First-principles data

Compound	Space group	Theory	Formation energy per atom [eV atom⁻¹]
cubic MgNbPt	No. 216	DFT (r2SCAN)	-0.34
hexagonal hydrogen silsesquioxane (H₂Si₂O₃)	No. 183	r2SCAN+rVV10	-1.90
trigonal Sc₂Ag₂C	No. 164	DFT (r2SCAN)	-0.36
tetragonal Li₂CdSiTe₄	No. 82	DFT (r2SCAN)	-0.64